Computed values

Within r2SCAN, Sr2LaGa11O20 (space group Cm) is found to have an electron density of states mass of 0.35 m_e, an effective density of conduction states at 300 K of 5.1e+18 per cm³, a distance to the next conduction band of 1.55 eV, a hole mass of 5.3 m_e, a hole density of states mass of 8.6 m_e and an effective density of valence states at 300 K of 6.3e+20 per cm³.

YMg2Ag2 (space group I4/mmm) was studied in r2SCAN, where its field gradient Vzz (Ag) equals -5.36 ×10²¹ V/m² and its field gradient's asymmetry (Ag) equals 0.00.

Within r2SCAN, Ca2Cu4AsP3 (space group P-4m2) is found to have a states at the Fermi level of 0.27 per eV per atom.

Within r2SCAN, Hf6NiAs2 (space group P-62m) is found to have a width of hyperbolic range of 0.00 eV and a mean interband ε2 from 800 to 2500 nm of 27.

Within r²SCAN+rVV10, SnBiAs (space group C2/m) is found to have a states at the Fermi level of 0.48 per eV per atom.

Ni14CuGe (space group Amm2) was studied in r2SCAN, where its field gradient Vzz (Cu) equals 3.58 ×10²¹ V/m², its field gradient's asymmetry (Cu) equals 0.46, its quadrupole coupling size (Cu) equals 19.0 MHz, its highest NQR line (Cu) equals 9.85 MHz, its field gradient Vzz (Ge) equals 2.26 ×10²¹ V/m² and its field gradient's asymmetry (Ge) equals 0.36.

Sc6Co2Ru (space group Immm) was studied in r2SCAN, where its plasma frequency equals 1.28 eV, its rms Fermi velocity equals 1.55 ×10⁵ m/s, its resistivity times mean free path equals 52.6 ×10⁻¹⁶ Ω m², its lowest plasma frequency equals 1.08 eV, its highest plasma frequency equals 1.46 eV and its resistivity times mean free path along best axis equals 43.2 ×10⁻¹⁶ Ω m².

Within r2SCAN, chalcopyrite CuGaSe2 (space group I-42d) is found to have a mean electron effective mass of 0.09 m_e.

Within r2SCAN, ScIrZn2 (space group I4/mmm) (remark: metallic, and in good metals electrons carry most of the heat) is found to have an electronic thermal conductivity by Wiedemann Franz at 300 K (PBEsol) of 41 W/(m K), a bulk over shear modulus of 2.68, a longitudinal sound speed of 4.66 km/s, a transverse sound speed of 2.33 km/s, a mean sound speed of 2.61 km/s, a Debye temperature of 314 K and a minimum lattice thermal conductivity of 0.85 W/(m K).

La2AlTe (space group Cmcm) was studied in r²SCAN+rVV10, where its elastic constant (C11) equals 91.7 GPa, its elastic constant (C12) equals 27.6 GPa, its elastic constant (C13) equals 48.9 GPa, its elastic constant (C22) equals 114 GPa, its elastic constant (C23) equals 20.9 GPa and its elastic constant (C33) equals 92.4 GPa.

Within r²SCAN+U shifted to the HSE06 gap, K2Cu2NiF6 (space group C2/m) is found to have a refractive index at long wavelengths of 1.57, an electronic permittivity of 2.48, a refractive index at 589 nm of 1.60, a birefringence at long wavelengths of 0.102, a birefringence at 589 nm of 0.124 and a Abbe number of 25.

Within r²SCAN+rVV10, Fr2PbI2Cl2 (space group I4/mmm) is found to have a gap slope with pressure of -96.0 meV/GPa, a calculated gap slope with log volume of 1.65 eV, a calculated least direct gap slope with log volume of 1.65 eV and a hydrostatic bulk modulus of 17.1 GPa.

ZrTaAl2 (space group Pnma) was studied in r2SCAN, where its colour CIELAB (L*) equals 76, its colour CIELAB (a*) equals 1, its colour CIELAB (b*) equals 2 and its colour CIELAB (C*) equals 3.

Within r²SCAN + SOC, Ga2Te5 (space group Cmc2_1) is found to have a valence spin splitting of 97 meV, a valence spin splitting coefficient α of 1.4 eV Å, a conduction spin splitting of 7 meV and a conduction spin splitting coefficient α of 0.22 eV Å.

Nb3TeBr3Cl4 (space group P3m1) was studied in r²SCAN+rVV10, where its electrons per atom (filled shells, Br 4p) equals 5.3, its band centre from the valence band top (filled shells, Br 4p) equals -3.26 eV, its electrons per atom (filled shells, Cl 3p) equals 5.3 and its band centre from the valence band top (filled shells, Cl 3p) equals -4.55 eV.

Within r2SCAN, Sc2(SeO3)(SeO4)(TeO3) (space group P2_1/c) is found to have a mean Bader basin volume (Sc) of 8.6 Å³, a mean Bader basin volume (Te) of 20.5 Å³, a mean Bader basin volume (Se) of 12.4 Å³ and a mean Bader basin volume (O) of 15.8 Å³.

FeNiIr2 (space group C2/m) was studied in r2SCAN, where its sizes of spin moments (with spin-orbit coupling, Fe) equals 3.13 μB and its sizes of spin moments (with spin-orbit coupling, Ni) equals 0.79 μB.

Within r2SCAN, Au8Ga2Ge (space group C2/m) is found to have an electrons per atom (filled shells, Ge 4s) of 1.7, a band centre from the Fermi level (filled shells, Ge 4s) of -8.32 eV, an electrons per atom (filled shells, Ge 4p) of 2.6 and a band centre from the Fermi level (filled shells, Ge 4p) of -4.32 eV.

Ca2AgSn2 (space group C2/m) was studied in r2SCAN, where its elastic constant (C44) equals 30.0 GPa, its elastic constant (C55) equals 35.0 GPa, its elastic constant (C66) equals 28.2 GPa, its elastic constant (C15) equals 5.7 GPa, its elastic constant (C25) equals 5.2 GPa and its elastic constant (C35) equals 2.6 GPa.

Hf2Rh3Ga (space group P-3m1) was studied in r2SCAN, where its states at the Fermi level equals 0.81 per eV per atom.

MoAl (space group P4/nmm) was studied in r2SCAN, where its mean Bader charge (Mo) equals -0.69 e and its mean Bader charge (Al) equals 0.69 e.

SrAlSn2 (space group P2_1/m) was studied in r2SCAN, where its states at the Fermi level per eV per atom of its element (Sr 4d) equals 0.12, its states at the Fermi level per eV per atom of its element (Al 3p) equals 0.19, its states at the Fermi level per eV per atom of its element (Sn 5s) equals 0.038 and its states at the Fermi level per eV per atom of its element (Sn 5p) equals 0.19.

Within r2SCAN, Ta2Nb4In3C3 (space group C2/c) is found to have a nearest neighbours (Ta–C) of 2.17 Å, a nearest neighbours (Nb–C) of 2.20 Å and a nearest neighbours (Nb–In) of 3.02 Å.

Pb3VBr2Cl6 (space group C2/m) was studied in HSE06, where its calculated least direct gap equals 2.59 eV and its calculated band gap with spin-orbit coupling equals 2.29 eV.